First-principles data

formula, space group, case, method, remark, result
IrGe₄, P3₁21, "Mg substituting for Ge (site 2 of 3), 1 out of 24", DFT-PBEsol, -, substitution energy 0.35 eV
(0 1 0)-oriented Cd₂P₃I surface, C2/c, film thickness 4.6 Å, PET-OMat-S+D3(BJ) (machine-learned potential), -, surface energy 0.80 J/m2
ScIn₃GaN₅, R3m, "Sn substituting for In (site 1 of 3), 1 out of 9", AM05, doubtful: it includes the strain energy of another functional's geometry, substitution energy 0.29 eV
Pb₃Sn₂S₄Se, C2, "Cu substituting for Pb (site 3 of 3), 1 out of 15", DFT (r2SCAN), "doubtful: the cells may differ in a second way, such as a distortion that only some of them made, so their differences needn't come from the stated change", computed widest gap near the Fermi level 0.404 eV
SrCaIn₂Al₂Se₈, P422, -, DFT-PBEsol, -, hole mass (harmonic mean over directions) 0.712 m_e
YScN₂, R3̄m, "neutral N vacancy, cell size N_atoms = 28", DFT-PBEsol, -, computed widest gap near the Fermi level 0.371 eV; computed gap between filled and empty levels 0.000 eV
PtNiGe, P4/nmm, -, AM05, -, density of states within about 0.4 eV of the Fermi level 0.232 states/eV per atom
BaCaAu2As2, P-3m1, "neutral Au vacancy, 24-atom cell", hybrid DFT (HSE06), -, computed gap between filled and empty levels 0.000 eV